crystal  system  functional  remark  quadrupole coupling C_Q of ¹⁷O [MHz]
amorphous form of InGaZnO4  O atom (bonded to 2 In and 1 Ga; 3.83 Å from the defect) at an O vacancy (charge +2; the missing O was bonded to 2 In and 1 Ga; nearest metals In at 2.3 Å, In at 2.5 Å, Ga at 3.0 Å, In at 3.2 Å and Ga at 3.4 Å)  HSE06 on r²SCAN geometries  such values missed their lab check; a learned potential made the glass  5.36